Crystal & Case & Method & Remark & Binding energy of both co-adsorbed molecules before reaction, negative if bound [eV] & net reaction energy including product desorption, from separated reactants to separated products [eV] & ΔE_rxn from the separated reactants to the adsorbed products, prior to desorption [eV] & Energy cost of releasing both volatile products from the surface into the gas phase [eV] \\
\hline
α-cristobalite SiO2(101) with 4.9 single Si-OH groups per nm² & reaction O-AlCl2* + H2O + H2O → O-AlCl(OH)* + HCl + H2O (co-reactant's ligand exchange; following O-H* + AlCl3 → O-AlCl2* + HCl; the grafted Al is bonded to one O and one OH of the surface), 1.63 nm² surface cell & ωB97M-V//r2SCAN+rVV10 & not checked against measurements & -1.51 & 0.13 & -0.54 & 0.67 \\